orthorhombic CsSnF$_{3}$ (cesium tin fluoride) in Pnma, (010)-oriented surface, t$_{film}$ = 6.8 Å by PBEsol => E$_{vac}$ − E$_{CBM}$ 1.84 eV
trigonal SrRu$_{2}$O$_{6}$ (10$\bar{1}$1) surface in P$\bar{3}$1m, t$_{film}$ = 6.8 Å by LDA => E$_{vac}$ − E$_{CBM}$ 4.60 eV
tetragonal CdHg$_{2}$Te$_{3}$ (100) surface in I$\bar{4}$m2, t$_{film}$ = 6.9 Å by r2SCAN => E$_{vac}$ − E$_{CBM}$ 4.00 eV
rhombohedral GdZnPO (11$\bar{2}$0) surface in R$\bar{3}$m, t$_{film}$ = 7.8 Å by r2SCAN => E$_{vac}$ − E$_{CBM}$ 2.65 eV
monoclinic HfPt$_{2}$S$_{3}$Se$_{3}$ in Cm, nanosheet, 1-layer slab by rVV10 (remark: doubtful) => E$_{vac}$ − E$_{CBM}$ 5.09 eV
CuGeAsS in R3m, (11-20) surface, 3.8 Å film by PBEsol => E$_{vac}$ − E$_{CBM}$ 4.25 eV
Ga5PSb4 in Imm2, (100) surface, 6.3 Å film by HLE17 => E$_{vac}$ − E$_{CBM}$ 5.08 eV
tetragonal GaAl$_{2}$P$_{2}$Sb (100) surface in I$\bar{4}$m2, t$_{film}$ = 10.0 Å by HSE06 => E$_{vac}$ − E$_{CBM}$ 4.26 eV
Pb2CdS3 in Cmcm, (001) surface, 8.7 Å film by r2SCAN => E$_{vac}$ − E$_{CBM}$ 3.35 eV
Hf$_{2}$Sn$_{2}$PtSe$_{10}$, nanosheet by r2SCAN => E$_{vac}$ − E$_{CBM}$ 4.91 eV
CdCl2-type cobalt dichloride in R$\bar{3}$m, nanosheet, 1-layer slab by r2SCAN+SOC => E$_{vac}$ − E$_{CBM}$ 5.39 eV
trigonal Rb$_{2}$HfF$_{6}$ (rubidium hexafluorohafnate) in P$\bar{3}$m1, (11$\bar{2}$0)-oriented surface, t$_{film}$ = 6.1 Å by N12-SX => E$_{vac}$ − E$_{CBM}$ 1.60 eV
CaRhBi in Pnma, (100) surface, 3.6 Å film by PBEsol => E$_{vac}$ − E$_{CBM}$ 3.39 eV
monoclinic NaCoNi$_{2}$O$_{6}$ (100) surface in C2/m, t$_{film}$ = 9.3 Å by PBEsol => E$_{vac}$ − E$_{CBM}$ 6.25 eV
monoclinic ThTlTe$_{2}$Br (010) surface in P2$_{1}$/m, t$_{film}$ = 6.7 Å by r2SCAN => E$_{vac}$ − E$_{CBM}$ 4.06 eV
rhombohedral FrNbF$_{6}$ (11$\bar{2}$0) surface in R$\bar{3}$, t$_{film}$ = 8.1 Å by HSEsol => E$_{vac}$ − E$_{CBM}$ 3.57 eV
monoclinic BiIn$_{3}$S$_{6}$ (010) surface in P2$_{1}$/m, t$_{film}$ = 5.8 Å by PBEsol => E$_{vac}$ − E$_{CBM}$ 4.89 eV
In$_{3}$Ga$_{3}$STe$_{5}$, neutral $\mathrm{Te_{S}}$ center in a sheet, 60-atom supercell by r2SCAN (remark: doubtful) => E$_{vac}$ − E$_{CBM}$ 3.83 eV
orthorhombic CdZnSSe (100) surface in Pmn2$_{1}$, t$_{film}$ = 8.1 Å by HISS => E$_{vac}$ − E$_{CBM}$ 3.59 eV
monoclinic KHfO$_{3}$ (010) surface in C2/c, t$_{film}$ = 11.4 Å by rMS-RPBEl => E$_{vac}$ − E$_{CBM}$ 1.74 eV
TlInSe, (100)-oriented film, roughly 11 angstroms thick, using the ordered phase's crystallographic axes, outermost thallium atoms replaced by silver by r2SCAN => E$_{vac}$ − E$_{CBM}$ 3.74 eV
tetragonal Cd$_{5}$OS$_{4}$ (100) surface in I$\bar{4}$m2, t$_{film}$ = 4.1 Å by r2SCAN (remark: doubtful: the cells may differ in a second way, such as a distortion that only some of them made, so their differences needn't come from the stated change) => E$_{vac}$ − E$_{CBM}$ 4.04 eV
hexagonal LiSrP (11$\bar{2}$0) surface in P6$_{3}$/mmc, t$_{film}$ = 8.7 Å by TASK => E$_{vac}$ − E$_{CBM}$ 0.55 eV
tetragonal ScSbTe (100) surface in I4/mmm, t$_{film}$ = 4.1 Å by r2SCAN => E$_{vac}$ − E$_{CBM}$ 4.16 eV